Compound  Symmetry  Case  Functional  Remark  Surface energy γ [J/m²]  lab value
AlMnCrTi  F-43m  (110) surface plane, film thickness 8.4 Å  PBEsol  -  2.41  -
Zn<sub>5</sub>Cu<sub>6</sub>Ge  P2/m  (001) surface plane, film thickness 19.1 Å  vdW-DF3-opt1  doubtful: it includes the strain energy of another functional's geometry  1.27  -
V<sub>2</sub>AlTiC<sub>4</sub>  C2/m  (010) surface plane, film thickness 5.9 Å  HSEsol  doubtful: it includes the strain energy of another functional's geometry  3.29  -
AlGa<sub>2</sub>NAs<sub>2</sub>  Cm  (010) surface plane, film thickness 5.6 Å  r2SCAN+SOC  doubtful: it includes the strain energy of another functional's geometry  0.78  -
ordered Cd<sub>0.5</sub>Zn<sub>0.5</sub>S  Cm  (010) surface plane, film thickness 3.9 Å  PBEsol  -  0.38  -
AgP<sub>3</sub>O<sub>8</sub>  C2/m  (110) surface plane, film thickness 4.1 Å  HSE06  -  0.26  -
LaCoAl  C2/m  (010) surface, 8.9 Å film  r2SCAN  -  1.36  -
orthorhombic-I ZrO2  Pbca  (010) surface, 5.0 Å film  HSE06  -  1.59  ZrO2 (monoclinic, P21/c): mean surface energy = 1.9 J/m² (surface enthalpy, derived from calorimetric data)
LaRuSn  C2/m  (001) surface, 14.9 Å film  PET-OMAD-S (machine-learned potential)  -  0.73  -
Ca<sub>6</sub>Ba  R-3  (11-20) surface plane, film thickness 8.2 Å  optB86b-vdW  doubtful: it includes the strain energy of another functional's geometry  0.61  -
sodium hydride (NaH)  Fm-3m  (001) surface plane, film thickness 7.2 Å  r2SCAN  -  0.26  -
Hg5Se3Te2  Imm2  (010) surface, 11.1 Å film  PBEsol  -  0.23  -
GaZn<sub>5</sub>Ca<sub>6</sub>  Cmmm  (010) surface plane, film thickness 7.6 Å  HSE06  doubtful: it includes the strain energy of another functional's geometry  0.71  -
Cu<sub>3</sub>SbTe<sub>4</sub>  I-42m  (100) surface plane, film thickness 6.0 Å  PET-OMat-S (machine-learned potential)  -  0.40  -
magnesium cyanamide (MgCN<sub>2</sub>)  Pnma  (010) surface plane, film thickness 4.9 Å  r2SCAN+rVV10  -  1.02  -
RbFr<sub>4</sub>Br<sub>5</sub>  Immm  (001) surface plane, film thickness 12.8 Å  PBEsol  -  0.18  -
Zn<sub>6</sub>S<sub>5</sub>Se  C2  (100) surface plane, film thickness 17.2 Å  PBEsol  -  0.53  -
wilkmanite (Ni3Se4)  C2/m  (001) surface, 15.8 Å film  r2SCAN  -  0.93  -
Zn<sub>3</sub>BeTe<sub>4</sub>  I-42m  (100) surface plane, film thickness 14.9 Å  r2SCAN+D3(BJ)  -  1.07  -
Ba<sub>4</sub>As<sub>2</sub>O  I4mm  (100) surface plane, film thickness 12.6 Å  SCAN+rVV10  doubtful: it includes the strain energy of another functional's geometry  0.69  -
Al<sub>2</sub>BP<sub>3</sub>  Imm2  (100) surface plane, film thickness 5.4 Å  LDA  doubtful: it includes the strain energy of another functional's geometry  1.17  -
CaSr<sub>2</sub>  I4/mmm  (110) surface plane, film thickness 8.7 Å  HSE06  doubtful: it includes the strain energy of another functional's geometry  0.36  -
VTa<sub>8</sub>  I4/mmm  (100) surface plane, film thickness 9.7 Å  r2SCAN+SOC  doubtful: it includes the strain energy of another functional's geometry  2.59  -
NbTiSb  I4mm  (100) surface plane, film thickness 5.3 Å  PET-MAD-S 1.6 (machine-learned potential)  -  1.86  -
ordered Mg<sub>0.8</sub>Zn<sub>0.2</sub>Se  R3m  (11-20) surface plane, film thickness 4.1 Å  N12-SX  doubtful: it includes the strain energy of another functional's geometry  0.36  -
AuAsTe  Cm  (010) surface plane, film thickness 8.0 Å  PET-OMAD-S (machine-learned potential)  -  0.74  -
CdZn4S3Te2  Imm2  (010) surface, 8.1 Å film  r2SCAN+D3(BJ)-ATM  -  0.46  -
ordered Mg<sub>0.4</sub>Cd<sub>0.6</sub>S<sub>0.2</sub>Te<sub>0.8</sub>  R3m  (11-20) surface plane, film thickness 8.9 Å  TM  doubtful: it includes the strain energy of another functional's geometry  0.30  -
Mg<sub>2</sub>SrO<sub>3</sub>  Immm  (010) surface plane, film thickness 4.1 Å  PBEsol+D3  doubtful: it includes the strain energy of another functional's geometry  1.32  -
BiSnPt<sub>2</sub>  P-6m2  (11-20) surface plane, film thickness 8.5 Å  AM05  doubtful: it includes the strain energy of another functional's geometry  0.99  -
C49 zirconium disilicide  -  (100) surface plane, film thickness 7.3 Å  HSE06  doubtful: it includes the strain energy of another functional's geometry  2.13  -
Ni<sub>3</sub>Co<sub>3</sub>Fe  P6<sub>3</sub>/m  (0001) surface plane, film thickness 10.0 Å  EAM (force field)  -  1.79  -